DFT results

transition-state theory on rev-vdW-DF2//r2SCAN+rVV10 predicts that the reaction Mo(CO)6 → Mo(CO)5* + CO* at a full inhibitor layer of pyridine (bound by pyridine → C5H4N* + ½ H2; 4.5 per nm²), less one molecule per cell, on TiN (100), bare (surface cell area 1.78 nm², p = 10 Pa) (remark: not checked against measurements; its electronic state is in doubt; with estimated vibrations) has a Arrhenius activation energy of the reaction from the adsorbed state (250 °C) of 1.27 eV, a log10 of the rate constant of the reaction from the adsorbed state in s⁻¹ (250 °C) of -1.6 and a log10 of the forward rate per site in s⁻¹, ignoring the reverse reaction (250 °C) of -10.8.
transition-state theory on rev-vdW-DF2//r2SCAN+rVV10 predicts that the reaction HfCl4 → HfCl3* + Cl* at a full inhibitor layer of 1-octanethiol (bound by OctSH → C8H17S* + ½ H2; 5.7 per nm²), less one molecule per cell, on Ru (0001), bare (surface cell area 1.57 nm², p = 10 Pa) (remark: not checked against measurements; from a constrained structure, not a true saddle; the reference layer relaxed to a lower form; the top may be a constrained point on the way into the layer; with estimated vibrations) has a Arrhenius activation energy of the reaction from the adsorbed state (250 °C) of 1.50 eV, a log10 of the rate constant of the reaction from the adsorbed state in s⁻¹ (250 °C) of -2.4, a log10 of the reverse rate constant in s⁻¹ (250 °C) of -8.9 and a log10 of the reaction probability per collision (250 °C) of -16.9.
transition-state theory on HSE06-D3(BJ)//r2SCAN+rVV10 predicts that the reaction N-H* + RuCp2 → N-Ru(C5H5)* + CpH (RuCp2 = bis(cyclopentadienyl)ruthenium) on α-cristobalite SiO2(101) with 4.9 NH2 per nm² (1.63 nm² cell, gas at 10 Pa) (remark: r2SCAN+rVV10 missed its lab check on sticking probabilities; a higher saddle may lie on the way; the slab has a lower form; the surface is metastable, as it has a lower form) has a Arrhenius activation energy of the reaction from the adsorbed state (250 °C) of 2.58 eV, a log10 of the rate constant of the reaction from the adsorbed state in s⁻¹ (250 °C) of -12.7, a log10 of the reverse rate constant in s⁻¹ (250 °C) of 8.2 and a log10 of the reaction probability per collision (250 °C) of -22.1.
transition-state theory on rev-vdW-DF2//r2SCAN+rVV10 predicts that the reaction O-H* + Hf(NMe2)4 → O-Hf(NMe2)3* + HNMe2 (Hf(NMe2)4 = tetrakis(dimethylamido)hafnium) at a full inhibitor layer of butyl(dimethylamino)dimethylsilane (bound by SiMe2(nBu)(NMe2) + H* → SiC6H15* + C2H7N; 2.5 per nm²), less one molecule per cell, on amorphous HfO2 with 6.7 OH per 100 Å² of surface (surface cell area 1.19 nm², p = 10 Pa) (remark: not checked against measurements; one patch of a glass that a learned potential made; with estimated vibrations) has a Arrhenius activation energy of the reaction from the adsorbed state (250 °C) of 0.04 eV, a log10 of the rate constant of the reaction from the adsorbed state in s⁻¹ (250 °C) of 12.7, a log10 of the reverse rate constant in s⁻¹ (250 °C) of 7.9 and a log10 of the reaction probability per collision (250 °C) of -7.6.
transition-state theory on optB88-vdW//r2SCAN+rVV10 gives the reaction N-H* + Mn(EtCp)2 → N-Mn(EtCp)* + EtCpH (Mn(EtCp)2 = bis(ethylcyclopentadienyl)manganese) on a-Si3N4 surface bearing 4.3 NH2 groups and 4.3 NH groups per nm² (surface cell area 1.16 nm², p = 10 Pa) (remark: r2SCAN+rVV10 missed its lab check on sticking probabilities; crowded by its periodic images; includes a change of spin, on which the methods differ by about 1 eV; its edge-sharing tetrahedra may be unusually reactive; one patch of a glass that a learned potential made; the slab has a lower form) a Arrhenius activation energy of the reaction from the adsorbed state (250 °C) of 1.53 eV.
transition-state theory on optB88-vdW//r2SCAN+rVV10 predicts that the reaction MoO2(acac)2 → C10H13MoO6* + H* (by C-H scission; MoO2(acac)2 = bis(acetylacetonato)dioxomolybdenum) at a full inhibitor layer of acetic acid (bound by AcOH → C2H3O2* + ½ H2; 7.4 per nm²) on W (110), bare (surface cell area 1.48 nm², p = 10 Pa) (remark: not checked against measurements; from a constrained structure, not a true saddle; the inhibitors move aside, over an unknown barrier; with estimated vibrations) has a Arrhenius activation energy of the reaction from the adsorbed state (250 °C) of 3.86 eV, a log10 of the rate constant of the reaction from the adsorbed state in s⁻¹ (250 °C) of -28.4 and a log10 of the reaction probability per collision (250 °C) of -38.3.
transition-state theory on rev-vdW-DF2//r2SCAN+rVV10 gives the reaction MoCl5 → MoCl4* + Cl* at a full inhibitor layer of (dimethylamino)trimethylsilane (bound by SiMe3(NMe2) → SiC5H14N* + ½ H2; 0.9 per nm²) on clean NiSi(010) (Pnma setting, b the shortest axis) (surface cell area 1.13 nm², p = 10 Pa) (remark: not checked against measurements; an unconfirmed saddle; the slab has a lower form; with estimated vibrations) a Arrhenius activation energy of the reaction from the adsorbed state (400 °C) of 0.26 eV, a log10 of the rate constant of the reaction from the adsorbed state in s⁻¹ (400 °C) of 11.2 and a log10 of the forward rate per site in s⁻¹, ignoring the reverse reaction (400 °C) of 4.1.
transition-state theory on rev-vdW-DF2//r2SCAN+rVV10 predicts that the reaction Al(iBu)3 → C12H26Al* + H* (by C-H scission; Al(iBu)3 = triisobutylaluminium) at a full inhibitor layer of butanethiol (bound by BuSH → C4H9S* + ½ H2; 5.9 per nm²) on Mo (110), bare (surface cell area 1.54 nm², p = 10 Pa) (remark: not checked against measurements; from a constrained structure, not a true saddle; the inhibitors move aside, over an unknown barrier; with estimated vibrations) has a Arrhenius activation energy of the reaction from the adsorbed state (250 °C) of 3.46 eV, a log10 of the rate constant of the reaction from the adsorbed state in s⁻¹ (250 °C) of -21.4 and a log10 of the reaction probability per collision (250 °C) of -36.0.
transition-state theory on r2SCAN+rVV10 predicts that the reaction O-H* + RuCpEt(CO)2 → O-RuEt(CO)2* + CpH (RuCpEt(CO)2 = dicarbonyl(cyclopentadienyl)(ethyl)ruthenium) on OH-covered wurtzite CoO(0001) (5.7 bridging OH/nm²) as a model for the native oxide on Co (surface cell area 1.40 nm², p = 10 Pa) (remark: this method missed its lab check on sticking probabilities) has a Arrhenius activation energy of the reaction from the adsorbed state (250 °C) of 1.21 eV, a log10 of the prefactor of the reaction from the adsorbed state in s⁻¹ (250 °C) of 11.9, a log10 of the rate constant of the reaction from the adsorbed state in s⁻¹ (250 °C) of 0.2, a log10 of the reverse rate constant in s⁻¹ (250 °C) of 7.0 and a log10 of the reaction probability per collision (250 °C) of -10.1.
transition-state theory on ωB97M-V//r2SCAN+rVV10 predicts that the reaction O-H* + MoO2Cl2 → O-MoO2Cl* + HCl at a full inhibitor layer of (dimethylamino)dimethyl(octyl)silane (bound by SiMe2(nOct)(NMe2) + H* → SiC10H23* + C2H7N; 2.7 per nm²) on amorphous Al2O3 with 7.2 OH per nm² (1.11 nm² cell, gas at 10 Pa) (remark: not checked against measurements; an unconfirmed saddle; one patch of a glass that a learned potential made; the slab has a lower form; with estimated vibrations) has a Arrhenius activation energy of the reaction from the adsorbed state (400 °C) of 1.13 eV, a log10 of the rate constant of the reaction from the adsorbed state in s⁻¹ (400 °C) of 2.3 and a log10 of the reaction probability per collision (400 °C) of -10.3.
transition-state theory on optB88-vdW//r2SCAN+rVV10 gives the reaction [C6H6N]* + Ru(acac)2(CO)2 → acac* + [C6H6N]Ru(acac)(CO)2 (Ru(acac)2(CO)2 = bis(acetylacetonato)dicarbonylruthenium) at a full inhibitor layer of aniline (bound by aniline → C6H6N* + ½ H2; 5.4 per nm²), less one molecule per cell, on Cu (111), bare (surface cell area 1.48 nm², p = 10 Pa) (remark: not checked against measurements; a surface atom is drawn up, over an unknown barrier; an inhibitor lifts off the surface, over an unknown barrier; from a constrained structure, not a true saddle; with estimated vibrations) a Arrhenius activation energy of the reaction from the adsorbed state (250 °C) of 2.74 eV, a log10 of the rate constant of the reaction from the adsorbed state in s⁻¹ (250 °C) of -13.5 and a log10 of the reaction probability per collision (250 °C) of -25.8.